r2SCAN+rVV10 run on α-cristobalite SiO2(101) surface with 4.9 single silanol groups/nm², reaction O-Si(SiCl3)Cl(OH)* + H2O → O-Si(SiCl3)(OH)2* + HCl (co-reactant's ligand exchange; following O-H* + Si2Cl6 → O-Si(SiCl3)Cl2* + HCl and then O-Si(SiCl3)Cl2* + H2O → O-Si(SiCl3)Cl(OH)* + HCl; the grafted Si is bonded to one O of the surface; SiCl3 = trichlorosilyl), slab area 1.63 nm² per cell finished: change in zero-point energy from the adsorbed initial state to the transition state = -0.07 eV, ZPE contribution to the barrier height measured from the separated reactants = 0.04 eV, ZPE correction to E_ads (before reaction) = 0.11 eV, vibrational zero-point energy of the separated products relative to the separated reactants = -0.04 eV
r2SCAN+rVV10 run on α-Al2O3(0001) hydroxylated to 15.3 bridging OH/nm², reaction O-AlMeCl* + O → O-AlCl(CH2)* + OH (hydrogen abstraction by a radical; following O-H* + AlMe2Cl → O-AlMeCl* + CH4; the grafted Al is bonded to one O and two OH of the surface), slab area 1.37 nm² per cell finished: change in zero-point energy from the adsorbed initial state to the transition state = -0.06 eV, ZPE contribution to the barrier height measured from the separated reactants = -0.03 eV, vibrational zero-point energy of the separated products relative to the separated reactants = -0.11 eV